| Compound | Symmetry | Method | net magnetization [μ_B/atom] |
|---|---|---|---|
| Ti5VGa2 | Pm, no. 6 | PBEsol | 0.0 |
| PdICl | P-1 | r2SCAN+rVV10 | 0.0 |